Boron on the silicon site paired with magnesium on the silicon site (BSi–MgSi) in 4H-silicon carbide (4H polytype, charge -1, spin 1, on the quasi-cubic site of Si and the quasi-cubic site of Si, about C1 symmetry, nucleus: C with 3 Si at 1.83 Å and 1 Mg at 2.09 Å, 3.6 Å from the atom with the most spin) was studied in HSE06 (remark: the ground state is unsure), where its principal ¹³C hyperfine coupling constant of smallest magnitude equals 1.05 MHz, its ¹³C hyperfine principal value A2 (intermediate in magnitude) equals 1.76 MHz, its principal ¹³C hyperfine coupling constant of largest magnitude equals 17.3 MHz and its part of the ¹³C hyperfine constant a_iso due to core-electron spin polarization equals -6.24 MHz.
Magnesium at a substitutional site paired with nitrogen at a substitutional site (MgC–NC) in carbon [Fd3̄m, cubic] (charge +1, spin 1, about C3v symmetry, nucleus: C with 4 C at 1.52 to 1.55 Å, 2.31 Å from the atom with the most spin, mean of 3 alike) was studied in HSE06, where its principal ¹³C hyperfine coupling constant of smallest magnitude equals 10.0 MHz, its ¹³C hyperfine principal value A2 (intermediate in magnitude) equals 10.1 MHz, its principal ¹³C hyperfine coupling constant of largest magnitude equals 17.6 MHz and its part of the ¹³C hyperfine constant a_iso due to core-electron spin polarization equals -2.40 MHz.